When Sb$_{4}$O$_{2}$S$_{3}$ in P$\bar{1}$ is calculated with r²SCAN+rVV10 shifted to the HSE06 gap, the calculated excess of the optical onset over the energy gap is 0.16 eV, the direct absorption onset at α = 10 μm⁻¹ is 2.09 eV, the direct contribution to the absorption coefficient at 589 nm is 11 per μm and the theoretical maximum power conversion efficiency of a 0.5 μm thick solar cell from direct absorption is 27.5 %.